First-principles data

Calculations on cubic ZrFeLa₂S₆ in Fm3̄m with MACE-MPA-0 (machine-learned potential) yield a minimum optical phonon frequency ω_min at the Γ point (imaginary modes negative) of -166.2 cm^-1.
Calculations on rhombohedral YLa₅O₉ in R3 with MACE-MPA-0 (machine-learned potential) yield a minimum optical phonon frequency ω_min at the Γ point (imaginary modes negative) of 79.13 cm^-1.
Calculations on trigonal Zn₂MgS₂Se in P3m1 with PET-OMat-S+D3(BJ) (machine-learned potential) yield a minimum optical phonon frequency ω_min at the Γ point (imaginary modes negative) of 49.78 cm^-1.
Calculations on trigonal ordered Sn₀.₂₅Si₀.₇₅ in P3m1 (at 2 GPa) with DFT-PBEsol yield a minimum optical phonon frequency ω_min at the Γ point (imaginary modes negative) of 57.91 cm^-1.
With PET-OMat-S (machine-learned potential), we obtain for rhombohedral CoLiOSe in R3m (at 3 GPa) a minimum optical phonon frequency ω_min at the Γ point (imaginary modes negative) of 187.0 cm^-1.
With PBE+D4, we obtain for defect chalcopyrite zinc indium selenide a minimum optical phonon frequency ω_min at the Γ point (imaginary modes negative) of 66.15 cm^-1.
Calculations on monoclinic Sn₂Ag₅Li in Pm with PET-MAD-S 1.6 (machine-learned potential) yield a minimum optical phonon frequency ω_min at the Γ point (imaginary modes negative) of 63.00 cm^-1.
With PET-OMAD-S (machine-learned potential), we obtain for Sc3GaAl2N6 in Cm a minimum optical phonon frequency ω_min at the Γ point (imaginary modes negative) of 123.9 cm^-1.
With DFT-PBE, we obtain for K5PS4Cl2 in Amm2 a minimum optical phonon frequency ω_min at the Γ point (imaginary modes negative) of 46.54 cm^-1.
With DFT-PBEsol, we obtain for monoclinic ordered Ta₀.₂₅Nb₀.₇₅P in C2 (-1.5% biaxial strain in the (001) plane) a minimum optical phonon frequency ω_min at the Γ point (imaginary modes negative) of 143.0 cm^-1.
Calculations on Ta3W3C2N in P3 with SevenNet-l3i5 (machine-learned potential) yield a minimum optical phonon frequency ω_min at the Γ point (imaginary modes negative) of 84.94 cm^-1.
With PET-OMat-S (machine-learned potential), we obtain for Ga5AlSb6 in R3 a minimum optical phonon frequency ω_min at the Γ point (imaginary modes negative) of 42.28 cm^-1.
With PET-OMat-S (machine-learned potential), we obtain for tetragonal ZrAl₂BaO₆ in P4/mmm a minimum optical phonon frequency ω_min at the Γ point (imaginary modes negative) of -255.7 cm^-1.
With GFN1-xTB (tight binding), we obtain for cubic nickel disilicide (NiSi₂) in Fm3̄m (+2% uniaxial strain along [111], other dimensions held) a minimum optical phonon frequency ω_min at the Γ point (imaginary modes negative) of 149.9 cm^-1.
Calculations on monoclinic ordered InP₀.₃₇₅As₀.₆₂₅ in Pm with PET-OMat-S+D3(BJ) (machine-learned potential) yield a minimum optical phonon frequency ω_min at the Γ point (imaginary modes negative) of 34.31 cm^-1.
Calculations on rhombohedral ordered Hg₀.₅Zn₀.₅Te in R3m (+3% biaxial strain in the (0001) plane) with PET-OMAD-S (machine-learned potential) yield a minimum optical phonon frequency ω_min at the Γ point (imaginary modes negative) of 27.30 cm^-1.
Calculations on tetragonal TiAl₂BaO₆ in I4̄2m with SevenNet-l3i5 (machine-learned potential) yield a minimum optical phonon frequency ω_min at the Γ point (imaginary modes negative) of -238.2 cm^-1.
With rev-vdW-DF2, we obtain for 2H-lead diiodide in P3̄m1 (+3% biaxial strain in the (0001) plane, other dimensions held) a minimum optical phonon frequency ω_min at the Γ point (imaginary modes negative) of 52.83 cm^-1.
Calculations on tetragonal SnCs₂GeI₆ in P4/m with PET-OMAD-S (machine-learned potential) yield a minimum optical phonon frequency ω_min at the Γ point (imaginary modes negative) of -92.05 cm^-1.
With DFT (LDA), we obtain for Pt2Ga in P-62m a minimum optical phonon frequency ω_min at the Γ point (imaginary modes negative) of 47.81 cm^-1.
With PET-OMAD-S (machine-learned potential), we obtain for SbAlPAs in Pmm2 a minimum optical phonon frequency ω_min at the Γ point (imaginary modes negative) of 84.25 cm^-1.
Calculations on ZrSn3S8 in R-3m with PET-OMat-S (machine-learned potential) yield a minimum optical phonon frequency ω_min at the Γ point (imaginary modes negative) of 20.05 cm^-1.
With DFT (LDA), we obtain for orthorhombic In₆PAs₃Sb₂ in Pmm2 a minimum optical phonon frequency ω_min at the Γ point (imaginary modes negative) of 29.04 cm^-1.
With DFT-PBEsol, we obtain for InGa3AlP5 in R3m (+2.25% biaxial strain in the (0001) plane, other dimensions held) a minimum optical phonon frequency ω_min at the Γ point (imaginary modes negative) of 48.07 cm^-1.
Calculations on trigonal CuAgNi in P3m1 with PET-OMat-S (machine-learned potential) yield a minimum optical phonon frequency ω_min at the Γ point (imaginary modes negative) of 80.39 cm^-1.
With DFT (r2SCAN), we obtain for tetragonal GeHf₅N₈ in I4̄ a minimum optical phonon frequency ω_min at the Γ point (imaginary modes negative) of -46.99 cm^-1.
Calculations on rhombohedral ZnHgSTe in R3m (at 2 GPa) with Stillinger-Weber (force field) yield a minimum optical phonon frequency ω_min at the Γ point (imaginary modes negative) of 60.09 cm^-1.
Calculations on Na3As-type trisodium antimonide (-0.8% biaxial strain in the (0001) plane) with DFT-PBE yield a minimum optical phonon frequency ω_min at the Γ point (imaginary modes negative) of 52.04 cm^-1.
With PET-OMAD-S (machine-learned potential), we obtain for an isolated sheet of germanium(II) sulfide (GeS) (+2.4% uniaxial strain in its plane, at right angles to a shortest lattice vector) a minimum optical phonon frequency ω_min at the Γ point (imaginary modes negative) of 91.43 cm^-1.
With PET-OMat-S (machine-learned potential), we obtain for orthorhombic Ni₉CoFeMn in Amm2 a minimum optical phonon frequency ω_min at the Γ point (imaginary modes negative) of 105.7 cm^-1.
Calculations on InAlN2 in P3m1 (+0.5% biaxial strain in the (0001) plane) with r2SCAN+D3(BJ) yield a minimum optical phonon frequency ω_min at the Γ point (imaginary modes negative) of 151.7 cm^-1, a mean electronic dielectric constant ε_∞ of 5.580 and a static refractive index n(0) averaged over directions of 2.362.
Calculations on monoclinic Ni₄Pt₃Fe₅ in Pm with EAM (force field) yield a minimum optical phonon frequency ω_min at the Γ point (imaginary modes negative) of 43.82 cm^-1.